DFT results

gaseous SiEtCl3⁻, doublet, anion of: trichloro(ethyl)silane / ωB97X-D3(BJ) / largest chlorine–silicon–chlorine bond angle 157 degrees